Simulation summary

Calculations on amorphous ZrSiO₄ with one added Cu atom (charge +1, Fermi level at mid-gap, mean over cells' lowest sites) with r2SCAN (remark: not checked against measurements; a learned potential made the glass) yield a solution energy (against bulk Cu) of 0.31 eV and a solution energy (against a free Cu atom) of -3.59 eV.
With r2SCAN, we obtain for an In atom (bonded to 5 O and 1 H; to 6 O without the defect; 2.20 Å from the defect) at an O vacancy holding one H (charge +1; as H on metal; the missing O was bonded to 3 In; nearest metals In at 2.1 Å, In at 2.3 Å, In at 3.1 Å, In at 3.7 Å and In at 3.9 Å) in amorphous In2O3 (remark: such values missed their lab check, which had only other elements; a learned potential made the glass; includes a lasting rearrangement of the glass; the sign means little, as η is near 1) a quadrupole coupling C_Q of ¹¹⁵In of -166 MHz and a field-gradient asymmetry η of 0.99.